{"compound": "a-HfO2 covered by Pt3Be", "method": "r²SCAN", "remark": "a learned potential made the glass", "separated-electrode WF [eV]": 4.91, "work of adhesion W_ad for rigid separation [J/m^2]": 2.00}
{"compound": "a-HfSiO4 covered by Pt3Pd", "method": "r²SCAN", "remark": "a learned potential made the glass", "separated-electrode WF [eV]": 5.08, "work of adhesion W_ad for rigid separation [J/m^2]": 0.824}
{"compound": "a-HfO2 covered by AlRu", "method": "r²SCAN", "remark": "a learned potential made the glass", "separated-electrode WF [eV]": 4.18, "work of adhesion W_ad for rigid separation [J/m^2]": 2.47}
{"compound": "a-Al2O3 covered by Pt3Re", "method": "r²SCAN", "remark": "a learned potential made the glass", "separated-electrode WF [eV]": 5.13, "work of adhesion W_ad for rigid separation [J/m^2]": 1.26}
{"compound": "a-HfO2 covered by AlPt", "method": "r²SCAN", "remark": "a learned potential made the glass", "separated-electrode WF [eV]": 4.38, "work of adhesion W_ad for rigid separation [J/m^2]": 2.06}
{"compound": "a-HfO2 covered by CrTi", "method": "r²SCAN", "remark": "a learned potential made the glass", "separated-electrode WF [eV]": 3.56, "work of adhesion W_ad for rigid separation [J/m^2]": 3.69}
{"compound": "Ba3Pt on amorphous HfO2", "method": "r²SCAN", "remark": "a learned potential made the glass", "separated-electrode WF [eV]": 2.27}
{"compound": "a-Al2O3 covered by Au3Ti", "method": "r²SCAN", "remark": "a learned potential made the glass", "separated-electrode WF [eV]": 4.22, "work of adhesion W_ad for rigid separation [J/m^2]": 1.60}
{"compound": "a-Al2O3 covered by MgPt", "method": "r²SCAN", "remark": "a learned potential made the glass", "separated-electrode WF [eV]": 3.43, "work of adhesion W_ad for rigid separation [J/m^2]": 1.95}
{"compound": "a-HfO2 covered by Cd3Hf", "method": "r²SCAN", "remark": "a learned potential made the glass", "separated-electrode WF [eV]": 3.66, "work of adhesion W_ad for rigid separation [J/m^2]": 1.55}